Relaxed structures from a DFT study of CoCl adsorbed on Si-terminated CoSi2(111) precovered with 5.4 Co per nm²

They can include metastable forms and reference structures, such as a clean host or a free molecule. Learned potentials proposed many of the starting structures, and made any amorphous part.

A slab (ClCo43Si72, net moment 1.7 μB), relaxed in rev-vdW-DF2 with the first 54 atoms held:
116
Lattice="11.3475 0 0 -5.6737 9.8272 0 0 0 27.5" pbc="T T F"
Si 0 2.184 6
Si 3.783 2.184 6
Si 7.565 2.184 6
Si -1.891 5.46 6
Si 1.891 5.46 6
Si 5.674 5.46 6
Si -3.782 8.735 6
Si 0 8.735 6
Si 3.783 8.735 6
Co 1.891 1.092 6.772
Co 5.674 1.092 6.772
Co 9.456 1.092 6.772
Co 0 4.368 6.772
Co 3.783 4.368 6.772
Co 7.565 4.368 6.772
Co -1.891 7.643 6.772
Co 1.891 7.643 6.772
Co 5.674 7.643 6.772
Si 0 0 7.544
Si 3.783 0 7.544
Si 7.565 0 7.544
Si -1.891 3.276 7.544
Si 1.891 3.276 7.544
Si 5.674 3.276 7.544
Si -3.783 6.552 7.544
Si 0 6.552 7.544
Si 3.783 6.552 7.544
Si 1.891 1.092 9.088
Si 5.674 1.092 9.088
Si 9.456 1.092 9.088
Si 0 4.368 9.088
Si 3.783 4.368 9.088
Si 7.565 4.368 9.088
Si -1.891 7.643 9.088
Si 1.891 7.643 9.088
Si 5.674 7.643 9.088
Co 0 0 9.861
Co 3.783 0 9.861
Co 7.565 0 9.861
Co -1.891 3.276 9.861
Co 1.891 3.276 9.861
Co 5.674 3.276 9.861
Co -3.783 6.552 9.861
Co 0 6.552 9.861
Co 3.783 6.552 9.861
Si 0 2.184 10.633
Si 3.783 2.184 10.633
Si 7.565 2.184 10.633
Si -1.891 5.46 10.633
Si 1.891 5.46 10.633
Si 5.674 5.46 10.633
Si -3.782 8.735 10.633
Si 0 8.735 10.633
Si 3.783 8.735 10.633
Si -1.876 3.267 12.192
Si 1.912 3.254 12.172
Si 5.702 3.267 12.192
Si -3.761 6.532 12.192
Si 0.017 6.537 12.178
Si 3.807 6.537 12.178
Si -5.644 9.82 12.172
Si -1.878 9.819 12.172
Si 1.912 9.82 12.178
Co 0.016 2.175 12.949
Co 3.804 2.175 12.949
Co 1.91 5.431 12.934
Co -3.764 8.721 12.949
Co 0.004 8.733 12.934
Co 3.817 8.734 12.934
Co 7.583 2.167 12.965
Co -1.868 5.452 12.965
Co 5.687 5.452 12.964
Si 1.908 1.082 13.725
Si 7.581 4.359 13.744
Si 1.907 7.634 13.699
Si 5.697 1.09 13.761
Si 9.465 1.092 13.76
Si 0.004 4.36 13.76
Si 3.81 4.359 13.76
Si -1.878 7.624 13.761
Si 5.695 7.624 13.76
Si 0.044 2.158 15.186
Si 3.775 2.161 15.186
Si 1.91 5.481 15.164
Si 0.046 8.709 15.166
Si 3.773 8.708 15.164
Si -3.767 8.754 15.186
Si 7.584 2.146 15.28
Si -1.849 5.462 15.28
Si 5.668 5.463 15.281
Co 1.912 7.632 16.002
Co 1.912 1.081 16.058
Co 5.682 1.062 16.096
Co 9.487 1.061 16.096
Co 0.043 4.356 16.096
Co 3.779 4.356 16.096
Co 7.585 4.356 16.055
Co -1.861 7.651 16.096
Co 5.682 7.652 16.096
Si 7.584 0.047 16.84
Si 5.737 3.292 16.78
Si 9.43 3.291 16.781
Si -0.031 6.512 16.84
Si 3.851 6.512 16.838
Si 7.583 6.489 16.781
Si 1.912 3.289 17.217
Si -1.848 9.802 17.225
Si 5.673 9.803 17.215
Co -0.017 2.193 17.42
Co 3.839 2.191 17.419
Co 1.91 5.51 17.406
Co -3.761 8.682 17.419
Co 0.075 8.692 17.406
Co 3.749 8.694 17.406
Co 1.909 1.08 18.488
Cl 1.886 1.078 20.567

A slab (ClCo43Si72, net moment 2.6 μB), relaxed in rev-vdW-DF2 with the first 54 atoms held:
116
Lattice="11.3475 0 0 -5.6737 9.8272 0 0 0 27.5" pbc="T T F"
Si 0 2.184 6
Si 3.783 2.184 6
Si 7.565 2.184 6
Si -1.891 5.46 6
Si 1.891 5.46 6
Si 5.674 5.46 6
Si -3.782 8.735 6
Si 0 8.735 6
Si 3.783 8.735 6
Co 1.891 1.092 6.772
Co 5.674 1.092 6.772
Co 9.456 1.092 6.772
Co 0 4.368 6.772
Co 3.783 4.368 6.772
Co 7.565 4.368 6.772
Co -1.891 7.643 6.772
Co 1.891 7.643 6.772
Co 5.674 7.643 6.772
Si 0 0 7.544
Si 3.783 0 7.544
Si 7.565 0 7.544
Si -1.891 3.276 7.544
Si 1.891 3.276 7.544
Si 5.674 3.276 7.544
Si -3.783 6.552 7.544
Si 0 6.552 7.544
Si 3.783 6.552 7.544
Si 1.891 1.092 9.088
Si 5.674 1.092 9.088
Si 9.456 1.092 9.088
Si 0 4.368 9.088
Si 3.783 4.368 9.088
Si 7.565 4.368 9.088
Si -1.891 7.643 9.088
Si 1.891 7.643 9.088
Si 5.674 7.643 9.088
Co 0 0 9.861
Co 3.783 0 9.861
Co 7.565 0 9.861
Co -1.891 3.276 9.861
Co 1.891 3.276 9.861
Co 5.674 3.276 9.861
Co -3.783 6.552 9.861
Co 0 6.552 9.861
Co 3.783 6.552 9.861
Si 0 2.184 10.633
Si 3.783 2.184 10.633
Si 7.565 2.184 10.633
Si -1.891 5.46 10.633
Si 1.891 5.46 10.633
Si 5.674 5.46 10.633
Si -3.782 8.735 10.633
Si 0 8.735 10.633
Si 3.783 8.735 10.633
Si -1.873 3.265 12.189
Si 1.914 3.252 12.174
Si 5.705 3.269 12.195
Si -3.761 6.535 12.19
Si 0.017 6.536 12.177
Si 3.808 6.538 12.179
Si -5.647 9.819 12.169
Si -1.878 9.822 12.174
Si 1.914 9.82 12.178
Co 0.018 2.17 12.949
Co 1.91 5.43 12.928
Co -3.767 8.726 12.948
Co 0.005 8.732 12.928
Co 3.816 8.733 12.939
Co 3.804 2.175 12.953
Co 7.591 2.168 12.968
Co -1.869 5.451 12.96
Co 5.691 5.457 12.967
Si 1.914 1.085 13.735
Si 7.581 4.359 13.748
Si 1.905 7.634 13.694
Si 5.697 1.094 13.754
Si 9.466 1.087 13.767
Si 0.003 4.358 13.754
Si 3.813 4.359 13.754
Si -1.881 7.625 13.753
Si 5.691 7.627 13.766
Si 0.034 2.159 15.18
Si 3.785 2.166 15.211
Si 1.907 5.476 15.156
Si -3.769 8.746 15.18
Si 0.039 8.71 15.157
Si 3.764 8.704 15.172
Si 7.594 2.148 15.285
Si -1.851 5.46 15.273
Si 5.675 5.469 15.286
Co 1.897 7.624 15.992
Co 9.498 1.047 16.113
Co 1.926 1.091 16.073
Co 5.677 1.074 16.08
Co 3.785 4.348 16.081
Co 0.029 4.358 16.088
Co 7.59 4.36 16.062
Co -1.868 7.639 16.086
Co 5.674 7.67 16.112
Si 7.572 0.054 16.843
Si 5.742 3.296 16.785
Si 9.434 3.284 16.783
Si -0.046 6.505 16.848
Si 3.85 6.5 16.838
Si 7.577 6.498 16.78
Si 1.93 3.291 17.094
Si -1.838 9.818 17.091
Co 0.009 2.188 17.405
Co 1.903 5.505 17.392
Co -3.754 8.711 17.405
Co 0.066 8.69 17.39
Co 3.714 8.675 17.413
Si 5.64 9.785 17.353
Co 3.877 2.213 17.554
Co 1.904 1.082 18.481
Cl 3.418 1.945 19.823

A slab (ClCo43Si72, net moment 2.2 μB), relaxed in rev-vdW-DF2 with the first 54 atoms held:
116
Lattice="11.3475 0 0 -5.6737 9.8272 0 0 0 27.5" pbc="T T F"
Si 0 2.184 6
Si 3.783 2.184 6
Si 7.565 2.184 6
Si -1.891 5.46 6
Si 1.891 5.46 6
Si 5.674 5.46 6
Si -3.782 8.735 6
Si 0 8.735 6
Si 3.783 8.735 6
Co 1.891 1.092 6.772
Co 5.674 1.092 6.772
Co 9.456 1.092 6.772
Co 0 4.368 6.772
Co 3.783 4.368 6.772
Co 7.565 4.368 6.772
Co -1.891 7.643 6.772
Co 1.891 7.643 6.772
Co 5.674 7.643 6.772
Si 0 0 7.544
Si 3.783 0 7.544
Si 7.565 0 7.544
Si -1.891 3.276 7.544
Si 1.891 3.276 7.544
Si 5.674 3.276 7.544
Si -3.783 6.552 7.544
Si 0 6.552 7.544
Si 3.783 6.552 7.544
Si 1.891 1.092 9.088
Si 5.674 1.092 9.088
Si 9.456 1.092 9.088
Si 0 4.368 9.088
Si 3.783 4.368 9.088
Si 7.565 4.368 9.088
Si -1.891 7.643 9.088
Si 1.891 7.643 9.088
Si 5.674 7.643 9.088
Co 0 0 9.861
Co 3.783 0 9.861
Co 7.565 0 9.861
Co -1.891 3.276 9.861
Co 1.891 3.276 9.861
Co 5.674 3.276 9.861
Co -3.783 6.552 9.861
Co 0 6.552 9.861
Co 3.783 6.552 9.861
Si 0 2.184 10.633
Si 3.783 2.184 10.633
Si 7.565 2.184 10.633
Si -1.891 5.46 10.633
Si 1.891 5.46 10.633
Si 5.674 5.46 10.633
Si -3.782 8.735 10.633
Si 0 8.735 10.633
Si 3.783 8.735 10.633
Si -1.868 3.262 12.188
Si 1.915 3.257 12.173
Si 5.694 3.262 12.19
Si -3.761 6.54 12.189
Si 0.018 6.536 12.171
Si 3.808 6.537 12.177
Si -5.644 9.819 12.177
Si -1.874 9.819 12.174
Si 1.914 9.817 12.177
Co 1.91 5.437 12.931
Co 0.01 8.728 12.93
Co 3.814 8.73 12.936
Co 0.028 2.172 12.959
Co 3.796 2.169 12.964
Co 7.585 2.171 12.955
Co -1.871 5.449 12.958
Co 5.692 5.449 12.956
Co -3.758 8.731 12.959
Si 7.582 4.358 13.732
Si 1.911 7.636 13.706
Si 1.908 1.082 13.774
Si 5.702 1.087 13.755
Si 9.466 1.088 13.753
Si 0.003 4.364 13.757
Si 3.81 4.364 13.755
Si -1.874 7.62 13.756
Si 5.693 7.625 13.751
Si 0.044 2.162 15.193
Si 3.777 2.158 15.199
Si 1.905 5.467 15.154
Si 0.03 8.712 15.154
Si 3.779 8.71 15.182
Si -3.76 8.754 15.194
Si 7.582 2.143 15.266
Si -1.853 5.46 15.27
Si 5.667 5.46 15.267
Co 7.581 4.351 16.037
Co 1.921 7.638 16.038
Co 9.472 1.044 16.079
Co 1.911 1.082 16.14
Co 5.696 1.057 16.089
Co 0.026 4.38 16.089
Co 3.782 4.368 16.089
Co -1.848 7.625 16.088
Co 5.662 7.646 16.078
Si 5.746 3.295 16.779
Si 9.409 3.291 16.784
Si 7.575 6.468 16.783
Si 7.59 0.047 16.857
Si 3.854 6.518 16.852
Si -0.048 6.502 16.952
Si 1.906 3.257 17.119
Si -5.65 9.819 17.131
Si -1.881 9.816 17.105
Co -0.068 2.216 17.393
Co 3.88 2.217 17.408
Co 1.909 5.496 17.394
Co -3.769 8.625 17.396
Co 0.059 8.698 17.395
Co 3.772 8.706 17.521
Co 1.831 7.588 18.451
Cl 3.327 8.442 19.793

A slab (ClCo43Si72, net moment 1.7 μB), relaxed in rev-vdW-DF2 with the first 54 atoms held:
116
Lattice="11.3475 0 0 -5.6737 9.8272 0 0 0 27.5" pbc="T T F"
Si 0 2.184 6
Si 3.783 2.184 6
Si 7.565 2.184 6
Si -1.891 5.46 6
Si 1.891 5.46 6
Si 5.674 5.46 6
Si -3.782 8.735 6
Si 0 8.735 6
Si 3.783 8.735 6
Co 1.891 1.092 6.772
Co 5.674 1.092 6.772
Co 9.456 1.092 6.772
Co 0 4.368 6.772
Co 3.783 4.368 6.772
Co 7.565 4.368 6.772
Co -1.891 7.643 6.772
Co 1.891 7.643 6.772
Co 5.674 7.643 6.772
Si 0 0 7.544
Si 3.783 0 7.544
Si 7.565 0 7.544
Si -1.891 3.276 7.544
Si 1.891 3.276 7.544
Si 5.674 3.276 7.544
Si -3.783 6.552 7.544
Si 0 6.552 7.544
Si 3.783 6.552 7.544
Si 1.891 1.092 9.088
Si 5.674 1.092 9.088
Si 9.456 1.092 9.088
Si 0 4.368 9.088
Si 3.783 4.368 9.088
Si 7.565 4.368 9.088
Si -1.891 7.643 9.088
Si 1.891 7.643 9.088
Si 5.674 7.643 9.088
Co 0 0 9.861
Co 3.783 0 9.861
Co 7.565 0 9.861
Co -1.891 3.276 9.861
Co 1.891 3.276 9.861
Co 5.674 3.276 9.861
Co -3.783 6.552 9.861
Co 0 6.552 9.861
Co 3.783 6.552 9.861
Si 0 2.184 10.633
Si 3.783 2.184 10.633
Si 7.565 2.184 10.633
Si -1.891 5.46 10.633
Si 1.891 5.46 10.633
Si 5.674 5.46 10.633
Si -3.782 8.735 10.633
Si 0 8.735 10.633
Si 3.783 8.735 10.633
Si -1.869 3.263 12.19
Si 1.912 3.252 12.175
Si 5.692 3.262 12.191
Si -3.762 6.542 12.191
Si 0.019 6.537 12.174
Si 3.807 6.537 12.174
Si -5.643 9.821 12.175
Si -1.88 9.82 12.176
Si 1.913 9.818 12.174
Co 1.911 5.43 12.931
Co 0.004 8.733 12.929
Co 3.818 8.733 12.931
Co 0.023 2.17 12.963
Co 3.795 2.169 12.964
Co 7.583 2.171 12.956
Co 5.69 5.45 12.957
Co -1.871 5.45 12.956
Co -3.764 8.732 12.964
Si 7.582 4.358 13.732
Si 1.907 7.634 13.689
Si 1.906 1.083 13.777
Si 5.7 1.087 13.758
Si 9.461 1.09 13.759
Si 0.004 4.364 13.759
Si 3.81 4.363 13.759
Si -1.874 7.622 13.758
Si 5.691 7.621 13.759
Si 0.04 2.16 15.201
Si 3.776 2.158 15.201
Si 1.91 5.478 15.161
Si 0.042 8.711 15.16
Si 3.776 8.71 15.161
Si -3.763 8.754 15.201
Si 7.582 2.146 15.268
Si -1.85 5.464 15.268
Si 5.669 5.462 15.268
Co 7.585 4.356 16.035
Co 1.911 7.632 16.008
Co 1.908 1.082 16.143
Co 5.702 1.055 16.09
Co 9.466 1.056 16.09
Co 0.036 4.377 16.09
Co 3.786 4.375 16.091
Co -1.846 7.637 16.09
Co 5.669 7.637 16.091
Si 5.751 3.296 16.778
Si 9.417 3.298 16.78
Si 7.586 6.475 16.778
Si 7.585 0.044 16.893
Si -0.028 6.512 16.893
Si 3.848 6.513 16.889
Si 1.909 3.261 17.132
Si -5.653 9.819 17.132
Si -1.875 9.818 17.122
Co -0.064 2.221 17.407
Co 3.883 2.22 17.407
Co 1.912 5.499 17.415
Co -3.764 8.63 17.407
Co 0.065 8.698 17.415
Co 3.759 8.697 17.414
Co 1.908 7.634 18.45
Cl 1.907 7.629 20.525
